Calculated properties

At the DFT-r2SCAN level, Sn4Hg2S3Te3 (Pm) (P = 1 GPa) shows an electron effective mass of 0.18 m_0.

According to DFT-r2SCAN, cesium lead iodide (Cmcm) (remark: doubtful) has an electron effective mass of 0.47 m_0.

According to DFT-PBEsol, Li2InBS4 (Aem2) has an electron effective mass of 0.40 m_0.

According to GLLB-SC, W2Mo2SSe7 (P3m1) (+1.5% (0001) biaxial strain) has an electron effective mass of 0.66 m_0.

According to TASK, Cs2CuIrI6 (Fm-3m) has an electron effective mass of 0.23 m_0.

According to DFT-r2SCAN, Y2ScGaN4 (Pmmm) has an electron effective mass of 0.23 m_0.

At the DFT-r2SCAN level, calcium hexafluorotitanate (Fm-3m) ((001) in-plane biaxial strain of +2%, no out-of-plane cell relaxation) (remark: doubtful) shows an electron effective mass of 5.51 m_0.

At the mTASK level, ScGaBr6 (Fm-3m) (keeping the YGaBr6 lattice) shows an electron effective mass of 0.44 m_0.